Within HSE06, the indium aluminum fluoride In3AlF6 (Fm-3m, No. 225) is found to have a calculated band gap of 3.01 eV.

Within HSE06, RbB3N2H12 (P21/c, No. 14) is found to have a calculated band gap of 7.51 eV.

Within HSE06, the zinc aluminum oxide ZnAl4O7 (C2/c, No. 15) is found to have a calculated band gap of 5.85 eV.

RbNaLiP (R3m) was studied in HSE06, where its calculated band gap equals 0.64 eV.

Within r²SCAN+rVV10, C8H12I2 (C2/c, No. 15) is found to have a calculated band gap of 3.27 eV.

Ni3V(PO4)4 (Pm, No. 6) was studied in r²SCAN+U, where its calculated band gap equals 0.00 eV.

Within HSE06, the cesium americium selenide CsAmSe2 (P63/mmc, No. 194) is found to have a calculated band gap of 1.06 eV.

Within HSE06, PuHI2 (R3m, No. 160) is found to have a calculated band gap of 2.82 eV.

the Pt-Zn-Sn compound Pt5Zn2Sn (Pbam, No. 55) was studied in r²SCAN, where its calculated band gap equals 0.00 eV.

Within HSE06, C14H4Cl2N2O6 (P21/c) is found to have a calculated band gap of 3.16 eV.

Within HSE06, the sodium cerium terbium selenide Na2CeTbSe4 (P2/m, No. 10) (remark: 4f levels left out) is found to have a calculated band gap of 2.69 eV.

BaCoCm2S5 (I4/mcm, No. 140) was studied in HSE06, where its calculated band gap equals 1.93 eV.

the rubidium tin hydride RbSnH3 (Pnma, No. 62) was studied in HSE06, where its calculated band gap equals 3.14 eV.

Within HSE06, the nickel zinc silicide NiZnSi (P4/nmm, No. 129) is found to have a calculated band gap of 0.00 eV.

CsSrPSe4 (P21/m, No. 11) was studied in HSE06, where its calculated band gap equals 2.51 eV.

PbFCl-type NdSF was studied in HSE06 (remark: 4f levels left out), where its calculated band gap equals 2.15 eV. In experiments on NdSF (P4/nmm), the optical gap is 2.6 eV (tetragonal, PbFCl type, diffuse reflectance).

NaGaUCl6 (P-31c) was studied in HSE06, where its calculated band gap equals 2.93 eV.

Within r²SCAN, the Fe-Ru-Ir compound FeRu2Ir3 (P21/m, No. 11) is found to have a calculated band gap of 0.00 eV.

RbKAu2F8 (I-4) was studied in HSE06, where its calculated band gap equals 4.62 eV.

Ni5O8 (C2/m) was studied in HSE06, where its calculated band gap equals 2.13 eV.

Within HSE06, SrAgSeF (P4/nmm) is found to have a calculated band gap of 2.06 eV.

Ac2PH2Cl (P-3m1, No. 164) was studied in r²SCAN, where its calculated band gap equals 1.87 eV.

Within r²SCAN+rVV10, Ca2Ge2Bi (Cmmm, No. 65) is found to have a calculated band gap of 0.00 eV.

Within HSE06, Na3Li2Co3N3 (P-62m) is found to have a calculated band gap of 0.91 eV.